Simulation summary

Calculations on missing O atom with H added, near the boundary of amorphous HfO2 on amorphous In2O3 (depth in a-HfO2 = 5.4 Å, relative to interface 1) with r2SCAN (remark: one site in one model; the defect moves or rebonds away from this site; a lower structure may be missing; the passivant doesn't stay bonded at the defect; includes a wider rearrangement of the stack; not checked against measurements) yield a binding energy versus interstitial H 5.4 Å into amorphous HfO2, positive if bound, p-type limit with E_F at the a-In2O3 VBM of 0.14 eV, an E_b(H) referenced to H interstitial 5.4 Å inside a-HfO2, bound > 0, E_F = midgap of a-In2O3 of 0.14 eV and a hydrogen binding energy with respect to interstitial H 5.4 Å into amorphous HfO2 (positive = bound), Fermi level at the conduction-band minimum of amorphous In2O3 of 0.14 eV.